First-principles data

compound & space group & system & functional & remark & result \\
\hline
KZr2PbO6 & C2/c & - & mBEEF & - & density of states within about 0.4 eV of the Fermi level 0.217 states/eV per atom \\
Ti4MnSe8 & C2/m & - & SOGGA & - & density of states within about 0.4 eV of the Fermi level 0.508 states/eV per atom; spin polarisation near the Fermi level -7.35 %; largest spin moment on one atom 3.332 μB \\
ZrGe5As8 & I-4 & - & r²SCAN & - & density of states within about 0.4 eV of the Fermi level 0.295 states/eV per atom \\
C10H6Cl2AuI4N2 & P-1 & - & LDA+U & - & density of states within about 0.4 eV of the Fermi level 0.112 states/eV per atom \\
Ge2SbTe2Se & Pm & - & LAK & - & density of states within about 0.4 eV of the Fermi level 0.208 states/eV per atom \\
Ni3GeTe2 & P63/mmc & - & BEEF-vdW & - & density of states within about 0.4 eV of the Fermi level 0.616 states/eV per atom \\
V7Rh6 & R-3m & - & PBEsol & - & density of states within about 0.4 eV of the Fermi level 1.097 states/eV per atom; spin polarisation near the Fermi level -0.34 %; largest spin moment on one atom 0.334 μB \\
Y6Rh2Al5SnGe4 & Amm2 & - & MS-B86bl & - & density of states within about 0.4 eV of the Fermi level 0.359 states/eV per atom \\
La2Pt8NiPd & P6/mmm & - & SCAN+rVV10 & - & density of states within about 0.4 eV of the Fermi level 0.678 states/eV per atom \\
Fe4B3 & C2/c & applied [001]–[010] shear of +4.5% & LDA & - & density of states within about 0.4 eV of the Fermi level 0.641 states/eV per atom; spin polarisation near the Fermi level -33.10 %; largest spin moment on one atom 1.875 μB \\
Ti4Te5S3 & Cm & - & LDA & - & density of states within about 0.4 eV of the Fermi level 0.473 states/eV per atom \\
Sb4MnSe8 & R-3m & on the lattice of Ti4MnSe8 & r²SCAN & - & density of states within about 0.4 eV of the Fermi level 0.260 states/eV per atom; spin polarisation near the Fermi level 1.40 %; largest spin moment on one atom 4.021 μB \\
Ni3Ag6InSb & Cm & -1% uniaxial strain along [010] & PBEsol & - & density of states within about 0.4 eV of the Fermi level 0.516 states/eV per atom; energy relative to the unstrained cell 0.065 meV/atom; uniaxial stress, positive in tension -0.315 GPa \\
PuRu2Si2 & Fmmm & biaxial ε∥ = +3.6%, (001) plane & PBEsol & not the ground state & density of states within about 0.4 eV of the Fermi level 1.760 states/eV per atom; largest spin moment on one atom 4.914 μB; energy relative to the unstrained cell 36.15 meV/atom; mean in-plane stress, positive in tension 9.819 GPa \\
V5Au7 & C2/m & - & MS2 & - & density of states within about 0.4 eV of the Fermi level 0.652 states/eV per atom; spin polarisation near the Fermi level 22.53 %; largest spin moment on one atom 1.986 μB \\
LaIrBiO6 & P-31c & - & MS-B86bl & - & density of states within about 0.4 eV of the Fermi level 0.384 states/eV per atom; spin polarisation near the Fermi level -41.56 %; largest spin moment on one atom 0.640 μB \\
ZrTiSi2 & Pmm2 & P = 9 GPa & LDA & - & density of states within about 0.4 eV of the Fermi level 0.543 states/eV per atom \\
La8As2Te4SeS & C2/m & - & optB88-vdW & - & density of states within about 0.4 eV of the Fermi level 0.433 states/eV per atom \\
Cu4Cd3GeBi4 & P-43m & - & PBEsol+D3(BJ) & - & density of states within about 0.4 eV of the Fermi level 0.357 states/eV per atom \\
PdCo3Au3In5 & P3m1 & - & LDA & - & density of states within about 0.4 eV of the Fermi level 0.797 states/eV per atom; spin polarisation near the Fermi level -36.89 %; largest spin moment on one atom 0.716 μB \\
Sr2PdLiAs2 & Pmmn & - & SCAN+rVV10 & - & density of states within about 0.4 eV of the Fermi level 0.286 states/eV per atom \\
Pb2Bi2S5 & P-3m1 & - & r2SCAN+rVV10 & - & density of states within about 0.4 eV of the Fermi level 0.423 states/eV per atom \\
ZrSn3S6Te2 & P3m1 & - & r2SCAN-L & - & density of states within about 0.4 eV of the Fermi level 0.202 states/eV per atom \\
Hf5S2Se6Te2 & P3m1 & +2.4% biaxial strain in the (0001) plane, other dimensions held & LDA & - & density of states within about 0.4 eV of the Fermi level 0.220 states/eV per atom \\